Compound  Symmetry  Functional  Result  measured
strontium nitride (Sr3N2)  R-3, #148  r²SCAN  volume 24 Å³ per atom  -
ilmenite-type manganese metagermanate  R-3, #148  r2SCAN+U shifted to the HSE06 gap  refractive index at long wavelengths 1.93; electronic permittivity 3.73; refractive index at 589 nm 1.97; birefringence at long wavelengths 0.020; birefringence at 589 nm 0.020; Abbe number 40  MnGeO3 (orthopyroxene (enstatite type), Pbca): refractive index = 1.826 (single crystal, at 589 nm, least principal value)
Au6 Mg5  Immm, #71  r²SCAN  nearest neighbours (Mg–Au) 2.70 Å  -
C5 Nb2 Ta4  C2/m, #12  r²SCAN  mean Bader charge (Ta) 1.67 e; mean Bader charge (Nb) 1.60 e; mean Bader charge (C) -1.97 e  -